DFT results

| compound | space group | case | functional | remark | result |
|---|---|---|---|---|---|
| MgO | - | B(Mg)–B(Mg) complex, charge +1, spin 1/2, about C2 symmetry, nucleus: O with 6 Mg at 2.01 to 2.13 Å, 4.05 Å from the atom with the most spin, mean of 2 alike | DD-PBE0 on HSE06 geometries | this charge is never the stable one | ¹⁷O A_iso -1.12 MHz; axial component of the ¹⁷O hyperfine tensor, (A∥ − A_iso)/2 -0.32 MHz; CQ(¹⁷O) -0.27 MHz; site spin magnetisation (Voronoi-cell integration) 0.002 electrons |
| Al diffusion along the coincidence interface of Rh(111) with Al-terminated α-Al2O3(0001) | - | 3:1 lattice match, 30° rotation, strains of -2.2% and -2.2% in Al2O3 | PBEsol | the same calculation in r2SCAN missed its lab check; an idealized interface; the cell's two interfaces act on each other across the thin layer | ΔE for moving the solute from its most stable bulk Rh site to the segregation site (negative = downhill) -0.36 eV |
| Al3Sc | Pm-3m, no. 221 | substrate-free layer, 1.3 nm thick, parallel to the (110) plane, 9-atomic-layer slab, Al termination on both surfaces, ordered N overlayer adsorbed on the upper one at a coverage of 4.2 atoms/nm² | PBEsol on rescaled r2SCAN geometries | not checked against measurements | nitrogen adsorption energy ΔE_ads per adatom (referenced to ½ N2, negative if favorable, without zero-point correction) -1.14 eV |
| hafnium atom replacing selenium in a free-standing 2H-MoSe2 monolayer | - | - | HSE06 | the defect holds the carrier little better than the perfect sheet does; such values missed their lab check | transition level ε(0/−1) measured from the VBM 2.18 eV; transition level ε(0/−1) measured down from the CBM -0.20 eV; position of the 0/-1 defect transition level relative to E_vac -3.55 eV |
| amorphous mixed oxide of indium, gallium and zinc in the atomic proportions 1:3:6 | - | O atom (neighbours Ga at 1.84 Å (which has 4 O), Ga at 1.88 Å (3 O), Zn at 1.97 Å (4 O); 3.0 Å from the defect) at an O vacancy holding one H (charge 0; as H on metal; the missing O was bonded to 1 Ga and 3 Zn; nearest metals Zn at 1.6 Å, Ga at 1.8 Å, Zn at 2.2 Å, Zn at 2.7 Å and Zn at 3.5 Å) | HSE06 on r2SCAN geometries | a learned potential made the glass; this form is never the stable one in HSE06 | local s spin magnetization inside the PAW sphere 0.005 electrons; l = 1 projected spin population in the atom's PAW augmentation sphere 0.037 electrons |
| clean TiN(100) surface | - | surface Ti atom (bonded to 5 N, and to F of the adsorbate; level with the adsorbate-free surface's top heavy atom; one of 4 alike) beside intact adsorbed TiF4, 0.86 nm⁻² coverage | PBEsol ΔSCF on r2SCAN+rVV10 geometries | its lab check passed, but had no case like this | Ti 2p3/2 CLS relative to the substrate component 0.16 eV |
| HfO2 | Pca21 | Ti on Hf's site next to Zr on Hf's site, charge -2, spin 1, about C1 symmetry, nucleus: Hf with 7 O at 2.06 to 2.22 Å, 3.45 Å from the atom with the most spin | HSE06 | hardly checked against measurements for such a metal; the electron may be partly the host's own; the isotropic part lacks core polarization | ¹⁷⁷Hf isotropic hyperfine parameter a_iso 3.70 MHz; ¹⁷⁷Hf dipolar HFC A_dip (A∥ = A_iso + 2A_dip) -0.14 MHz |
| hydroxylated α-Al2O3(1-102), with 4.1 terminal OH and 4.1 bridging OH per nm² | - | C atom (in C2H5S; bonded to 2 H, C and S) of reacted EtSH (split into C2H5S (on Al) and H (on O)), coverage 0.82 per nm² | r2SCAN ΔSCF on r2SCAN+rVV10 geometries | its lab check passed, but had no case like this; other products may be lower | C 1s binding energy (referenced to the vacuum level of the adsorbate-free surface, calibrated to one measured line) 290.00 eV |
| gaseous SiCl3(hfac) | - | name: trichloro(hexafluoroacetylacetonato)silane | ωB97M-V//ωB97X-D3(BJ) | - | O 2p character of the orbital vacated on vertical ionization 69 %; C 2p character of the orbital vacated on vertical ionization 16 %; F 2p character of the orbital vacated on vertical ionization 6 %; C 2s character of the orbital vacated on vertical ionization 4 %; root-mean-square radius of the orbital emptied on vertical ionisation 1.6 Å |
| single Mn atom adsorbed on Ag(100) | - | - | RPBE | the same calculation in r2SCAN+rVV10 missed its lab check on barriers | hopping barrier along the easiest diffusion direction 0.462 eV; Ea for exchange with a surface atom 0.333 eV |
| additional Cl atom in a-Ta4N | - | average over simulation cells, without tunneling correction | r2SCAN + harmonic transition-state theory | not checked against measurements; a most stable site has a host atom moved to another place, and a lower one may have been missed; for H in metallic glasses such barriers are mostly above the measured ones; a learned potential made the glass; may be off by several orders of magnitude | log10 diffusivity (m²/s, 25 °C) -57.5; log10 diffusivity (m²/s, 100 °C) -47.4; log10 diffusivity (m²/s, 400 °C) -29.3 |
| reaction Ir(CH2CHCHCH2)(Cp)* → Ir(cyclo[CCHCHCHCH])(CH2CHCHCH2)* + H* on Ir(111) precovered with 1.9 (Cp) per nm² | - | slab cell with a surface area of 1.61 nm² | r2SCAN+rVV10//rev-vdW-DF2 | the same calculation in rev-vdW-DF2 missed its lab check on clean surfaces' barriers; the layer has a lower arrangement that the search missed; it binds differently on the clean surface | transition-state energy relative to that on the clean surface, both referenced to the gas phase 0.09 eV |
| SiHCl3* dissociation to SiHCl2* + Cl* on the (111) face of Si-terminated CoSi2 carrying 3.4 acetylacetonate per nm² | - | 1.49 nm² cell, acac: acetylacetonate | RPBE//rev-vdW-DF2 | the layer has a lower arrangement that the search missed; the barrier may be too high, as the path starts above the reactants' lowest state; counts from the reactant's rearranged layer; the top may be too high, as its layer is in a higher form than the reactant's; the barrier may be too low, as DFT didn't follow the whole path | transition-state energy relative to the gas-phase reactant 2.96 eV |
| the aqueous cleavage of the In-O bond of In(OH)F(H2O)-OIn(OH)2(H2O) (a cluster model of In2O3) by HF with H3O⁺ | - | 3 further explicit waters, etchant at 1 mol/L, its parts already together, a path on which the metal first binds the new group | ωB97M-V/C-PCM//B3LYP-D4 | this method missed its lab check; the change with temperature is unreliable; a structure keeps a stray imaginary mode; the metal has fewer neighbors than in many solids, so may react far more easily than its film; the metal may hold too few waters; ωB97M-V's barriers on metals are below measured ones; forms with a further bridge, which can be much lower, were left out | log10 of the Eyring rate constant per bond (s⁻¹) at 80 °C and 1 M preassociated etchant 5.8 |
| Y/Al co-doped BaTiO3 perovskite (6 Y replacing Ba and 6 Al replacing Ti per 8 f.u.) | - | one quasi-random supercell, relaxed to zero stress, SG Cc | r2SCAN+rVV10 | not checked against measurements | average distance from Ti to its bonded neighbors 1.943 Å; shortest Ti bond length 1.912 Å; effective coordination number (ECN) of titanium 6; largest Ti displacement magnitude u_max from ideal positions 0.05 Å; largest O displacement magnitude u_max from ideal positions 0.51 Å |
| NiSi | Pnma, no. 62 | substrate-free layer, 1.28 nm thick, parallel to the (100) plane, 20-atomic-layer slab, Si-terminated on both sides, unrelaxed spacing of 0.87 Å to the subsurface Ni layer, ordered N adlayer (5.4 atoms/nm²) on the top surface, T = 300 K, transport along [010], projected onto atomic spheres | r2SCAN | partly reconstructed from the ideal cut; magnetic here, unlike the bulk, perhaps spuriously; functionals differ widely on its moments | relative contribution of atomic layer 6 from the top (nickel) to the ballistic conductance 5.4 %; relative contribution of atomic layer 7 from the top (nickel) to the ballistic conductance 5.6 %; relative contribution of atomic layer 8 from the top (silicon) to the ballistic conductance 1.4 %; relative contribution of atomic layer 9 from the top (silicon) to the ballistic conductance 1.5 %; relative contribution of atomic layer 10 from the top (nickel) to the ballistic conductance 5.9 %; relative contribution of atomic layer 11 from the top (nickel) to the ballistic conductance 5.6 % |